At the MS1 level, Zr2Ni2GaSb [I-42d, No. 122] (remark: doubtful: it includes the strain energy of another functional's geometry) shows a heat of formation of -0.8 eV per atom.

According to AM05, a neutral Zn antisite on the Mg site (site 2 of 3) in Mg3CdZn4O8 [P3m1, No. 156] (48-atom cell, from the pure elements) (remark: doubtful: it includes the strain energy of another functional's geometry) has a defect formation energy of 2.3 eV.